a-InGaZnO4 (cooling rate 3 K/ps), In atom (bonded to 5 O at 2.03 to 2.30 Å), defect-free, quenched sample 8; r2SCAN meta-GGA (remark: such values missed their lab check, which had only other elements; a learned potential made the glass); ¹¹⁵In NQCC (C_Q) -267 MHz; η_Q 0.46